First-principles data

| Compound | System | Functional | Remark | Activation barrier (from the adsorbed state) [eV] | Transition-state energy (relative to the separated reactants) [eV] | Reverse barrier (from the adsorbed products) [eV] |
|---|---|---|---|---|---|---|
| α-cristobalite SiO$_2$(101) with a single-silanol density of 4.9 nm⁻² | reaction O-WF5* + MeOH → O-WF4(OMe)* + HF (co-reactant's ligand exchange; following O-H* + WF6 → O-WF5* + HF; the grafted W is bonded to one O of the surface), A$_{cell}$ = 1.63 nm² | rev-vdW-DF2//r2SCAN+rVV10 | r2SCAN+rVV10 missed its lab check on barriers | 0.96 | 0.16 | 0.82 |